First-principles data

Q: What does r²SCAN+rVV10 give for Si<sub>2</sub>Cl<sub>6</sub> on pristine rutile-type SnO<sub>2</sub>(110) (0.78 intact molecules per nm²) (remark: at best metastable, as a reacted form is lower in r2SCAN+rVV10)?
A: The shortest Cl-Sn bond length between adsorbate and surface is 2.85 Å, the largest change in Si-Cl bond length on adsorption is 0.040 Å and the largest-magnitude change in Si-Si bond length on adsorption (signed) is 0.003 Å.